Simulation summary

gaseous WCl5(OiPr)⁻, doublet, anion of: pentachloro(isopropoxo)tungsten / ωB97X-D3(BJ) / largest chlorine–tungsten–oxygen bond angle: 171 °